Calculated properties

m-hafnium(IV) oxide, vacancy–lanthanum defect pair (VO–LaHf), charge -2, spin 1/2, on the O site with 3 Hf at a mean 2.08 Å, about C1 symmetry, nucleus: Hf with 6 O at 2.03 to 2.31 Å, 3.24 Å from the atom with the most spin by DD-PBE0 on HSE06 geometries (remark: hardly checked against measurements for such a metal; the orbital term is left out, and may be large; the isotropic part lacks core polarization) -> isotropic component of the ¹⁷⁷Hf hyperfine tensor -25.1 MHz, ¹⁷⁷Hf dipolar HFC A$_{dip}$ (A∥ = A$_{iso}$ + 2A_dip) -2.63 MHz